{"compound": "CaNbIr", "space_group": "P4/nmm, #129", "method": "r2SCAN", "main component V_zz of the EFG tensor at Ir [×10²¹ V/m²]": -14.1, "electric field gradient asymmetry η at the iridium nucleus": 0.00, "Ir quadrupolar coupling constant C_Q (absolute value) [MHz]": 279, "maximum iridium nuclear quadrupole resonance (NQR) frequency [MHz]": 140}
{"compound": "Rb2CdCrCl6", "space_group": "I4/mmm, #139", "method": "r²SCAN+U+rVV10", "Curie temperature T_C [K]": 48, "T_MF [K]": 62, "bandwidth of the spin-wave dispersion [meV]": 17, "spin-wave stiffness [meV Å²]": 62, "A_exch [pJ/m]": 0.38}